Q: What does HSE06 give for Hf₂TiCoV₄Ge₄ (space group Amm2)?
A: The heat of formation is -0.42 eV atom⁻¹.

Q: What does LDA give for Y₂ZnAl₃ (space group P3m1)?
A: The DOS near EF (about ±0.2 eV) is 0.457 states/eV per atom.